DFT results

monoclinic MnP4Rh(110) slab (space group P2/m), 4.8-Å-thick slab; PBE+rVV10L (remark: doubtful: it includes the strain energy of another functional's geometry); E_surf 0.98 J/m^2
B2 CoFe(110) slab, 4.0-Å-thick slab; DFT-PBE; E_surf 2.26 J/m^2
zincblende aluminium arsenide(110) slab, 6.0-Å-thick slab; DFT-r2SCAN; E_surf 0.92 J/m^2
Y2O2Te (space group I4/mmm), (100) surface, 9.7 Å film; SevenNet-0 (machine-learned potential); E_surf 0.89 J/m^2
PtNiSi2 (space group Pmc21), (010) surface, 17.6 Å film; DFT-PBE; E_surf 1.97 J/m^2
orthorhombic CoGeNiSi(110) slab (space group Pmm2), 4.4-Å-thick slab; DFT-PBE (remark: doubtful: it includes the strain energy of another functional's geometry); E_surf 0.96 J/m^2
rhombohedral CTaTi(11-20) slab (space group R3m), 7.7-Å-thick slab; DFT-PBE (remark: doubtful: it includes the strain energy of another functional's geometry); E_surf 3.35 J/m^2
rocksalt strontium monotelluride(110) slab, 18.7-Å-thick slab; DFT-PBE (remark: doubtful: it includes the strain energy of another functional's geometry); E_surf 0.57 J/m^2